Computed values

r²SCAN+rVV10 run on free-standing (111) slab of polar orthorhombic (Pca21) HfO2 with 5 cation layers, polar along c, each face carrying 1 HF per 45 Å² surface cell (remark: not checked against measurements; sensitive to the arrangement of H; the k-mesh can miss a band edge) finished: electron affinity (from the bulk band edge, polarization's positive face) = 1.67 eV, electron affinity (from the bulk band edge, polarization's negative face) = 3.86 eV
HSE06 hybrid DFT run on InGaZnO4 (P2/m), vacancy of Zn next to interstitial H, Ga and Zn ordered in rows, charge 0, spin 1/2, about C1 symmetry, nucleus: In with 6 O at 2.14 to 2.24 Å, 3.08 Å from the atom with the most spin (remark: this charge is never the stable one; the isotropic part lacks core polarization) finished: principal ¹¹⁵In hyperfine value (smallest in size) = -19.0 MHz, principal ¹¹⁵In hyperfine value (middle in size) = -19.5 MHz, principal ¹¹⁵In hyperfine value (largest in size) = -21.3 MHz
ωB97M-V//r²SCAN+rVV10 run on α-cristobalite SiO2(101) with single silanols (one OH per surface Si) at 4.9 per nm², reaction O-H* + SiPh(OMe)3 → O-SiPh(OMe)2* + MeOH (first ligand exchange), surface cell area 1.63 nm² (remark: not checked against measurements) finished: adsorption energy before reaction (negative if bound) = -1.21 eV, reaction energy (from the separated reactants to the separated products) = -0.68 eV, reaction energy (from the separated reactants to the separated products, at the best site found) = -0.94 eV, reaction energy (from the separated reactants to the adsorbed products, before desorption) = -1.08 eV, desorption energy of the gaseous product = 0.40 eV
RPBE//rev-vdW-DF2 run on CH2CHCHCH2_ads on ruthenium (10-11) (remark: the same calculation in rev-vdW-DF2 missed its lab check) finished: adsorption energy (negative if bound) = -1.27 eV, formation energy (against CH4(g) and H2(g)) = 3.79 eV
PBEsol ΔSCF on r²SCAN+rVV10 geometries run on Si(100)-(2×1), with one H on each dimer atom, O atom (in C3H7O; bonded to C, and to Si of the surface) of reacted acetone (turned into C3H7O (with H from the slab, on Si)), coverage 0.85 per nm² (remark: not checked against measurements; other products may be lower) finished: core-level O 1s binding-energy shift (relative to O bonded to C in gaseous acetone) = -1.74 eV